Computed values

Task: estimate the r2SCAN meta-GGA result for tetragonal Ca2Ag4Zn3In (P-4m2).
Answer: field gradient Vzz (Ca) 1.29 ×10²¹ V/m², field gradient's asymmetry (Ca) 0.12, quadrupole coupling size (Ca) 1.27 MHz, highest NQR line (Ca) 0.272 MHz, field gradient Vzz (In) -8.83 ×10²¹ V/m² and field gradient's asymmetry (In) 0.00

Q: What does r²SCAN+rVV10 give for Ag3TeSe2 (P21/m)?
A: The field gradient Vzz (Te) is 58.3 ×10²¹ V/m² and the field gradient's asymmetry (Te) is 0.04.

Task: estimate the r2SCAN meta-GGA result for rhombohedral Ag3ScCl6 (R-3).
Answer: field gradient Vzz (Sc) 0.032 ×10²¹ V/m², field gradient's asymmetry (Sc) 0.00, quadrupole coupling size (Sc) 0.171 MHz, highest NQR line (Sc) 0.037 MHz, field gradient Vzz (Cl) 5.59 ×10²¹ V/m² and field gradient's asymmetry (Cl) 0.96

Q: What does r²SCAN+rVV10 give for rhombohedral Rb2HgHfI6 (R-3)?
A: The field gradient Vzz (Rb) is 0.49 ×10²¹ V/m², the field gradient's asymmetry (Rb) is 0.00, the quadrupole coupling size (Rb) is 1.58 MHz, the highest NQR line (Rb) is 0.789 MHz, the field gradient Vzz (Hf) is 1.91 ×10²¹ V/m² and the field gradient's asymmetry (Hf) is 0.00.

Task: estimate the r2SCAN meta-GGA result for SrCdInGa2 (I-4m2).
Answer: field gradient Vzz (In) -8.56 ×10²¹ V/m², field gradient's asymmetry (In) 0.00, quadrupole coupling size (In) 160 MHz, highest NQR line (In) 26.6 MHz, field gradient Vzz (Ga) -1.80 ×10²¹ V/m² and field gradient's asymmetry (Ga) 0.69

Q: What does r2SCAN meta-GGA give for Pd4Sn3Si (Pm)?
A: The field gradient Vzz (Si) is -2.31 ×10²¹ V/m² and the field gradient's asymmetry (Si) is 0.95.

Q: What does r²SCAN+rVV10 give for La6BiAs3P2 (C2/m)?
A: The field gradient Vzz (Bi) is 3.15 ×10²¹ V/m², the field gradient's asymmetry (Bi) is 0.76, the quadrupole coupling size (Bi) is 32.1 MHz, the highest NQR line (Bi) is 5.09 MHz, the field gradient Vzz (P) is -0.21 ×10²¹ V/m² and the field gradient's asymmetry (P) is 0.04.

Q: What does r²SCAN+rVV10 give for tetragonal RaBrF (P4/nmm)?
A: The field gradient Vzz (F) is -0.43 ×10²¹ V/m² and the field gradient's asymmetry (F) is 0.00.

Q: What does r2SCAN meta-GGA give for monoclinic Y2Fe2Si2B (C2/m)?
A: The field gradient Vzz (B) is -1.67 ×10²¹ V/m², the field gradient's asymmetry (B) is 0.41, the quadrupole coupling size (B) is 1.64 MHz and the highest NQR line (B) is 0.841 MHz.

Q: What does r2SCAN meta-GGA give for orthorhombic Ce2HfVN5 (Cmc21)?
A: The field gradient Vzz (Hf) is 9.73 ×10²¹ V/m², the field gradient's asymmetry (Hf) is 0.79, the quadrupole coupling size (Hf) is 793 MHz, the highest NQR line (Hf) is 159 MHz, the field gradient Vzz (V) is -4.46 ×10²¹ V/m² and the field gradient's asymmetry (V) is 0.79.

Task: estimate the r²SCAN+rVV10 result for monoclinic C11H13BrO2Se (Cc).
Answer: field gradient Vzz (Se) -53.7 ×10²¹ V/m², field gradient's asymmetry (Se) 0.55, field gradient Vzz (Br) 67.5 ×10²¹ V/m², field gradient's asymmetry (Br) 0.00, quadrupole coupling size (Br) 504 MHz and highest NQR line (Br) 252 MHz

Task: estimate the r²SCAN+rVV10 result for Tl2Ag2ZrSe4 (C2/m).
Answer: field gradient Vzz (Tl) -4.66 ×10²¹ V/m², field gradient's asymmetry (Tl) 0.26, field gradient Vzz (Ag) -1.53 ×10²¹ V/m², field gradient's asymmetry (Ag) 0.24, field gradient Vzz (Zr) 3.91 ×10²¹ V/m² and field gradient's asymmetry (Zr) 0.87

Q: What does r²SCAN+U give for monoclinic Cu2NiGeO4 (P2/m)?
A: The field gradient Vzz (Ni) is 3.05 ×10²¹ V/m², the field gradient's asymmetry (Ni) is 0.08, the quadrupole coupling size (Ni) is 11.9 MHz, the highest NQR line (Ni) is 5.97 MHz, the field gradient Vzz (Ge) is -8.62 ×10²¹ V/m² and the field gradient's asymmetry (Ge) is 0.54.

Task: estimate the r2SCAN meta-GGA result for monoclinic FeSn2 (iron distannide) (C2/m).
Answer: field gradient Vzz (Fe) 4.12 ×10²¹ V/m² and field gradient's asymmetry (Fe) 0.34

Q: What does r²SCAN+U give for RbMnCmWO6 (P21)?
A: The field gradient Vzz (Rb) is -2.77 ×10²¹ V/m², the field gradient's asymmetry (Rb) is 0.99, the quadrupole coupling size (Rb) is 8.94 MHz, the highest NQR line (Rb) is 5.15 MHz, the field gradient Vzz (Mn) is 5.78 ×10²¹ V/m² and the field gradient's asymmetry (Mn) is 0.20.

Task: estimate the r2SCAN meta-GGA result for rhombohedral Sc7NCl12 (R-3).
Answer: field gradient Vzz (N) 0.00 ×10²¹ V/m²